## Ba2LiCuAs2 (space group C2/m), 1 + 1 superlattice
DFT (r2SCAN) results
average distance from Cu to its 4 nearest neighbors: 2.374 Å
average distance from Li to its 4 nearest neighbors: 2.439 Å